Calculated properties

- Ru2NiAl3(110) slab (space group P4/mmm, tetragonal), slab thickness = 6.3 Å: MGGAC D(E) averaged from about 0.2 eV below to about 0.2 eV above EF 0.462 states/eV per atom